ZrSi2(010) deposited on BAs(110) | r2SCAN+rVV10 with HSE06 band edges (remark: this method failed a lab check: a barrier's change between two metals on one substrate) | E_c − E_F at the interface: 1.55 eV | E_F − E_v at the interface: 0.200 eV
Mn3Ti/a-ZrO2 stack | DFT-r2SCAN (remark: a learned potential made the glass; this method failed a lab check: effective work function on HfO₂) | effective work function: 3.97 eV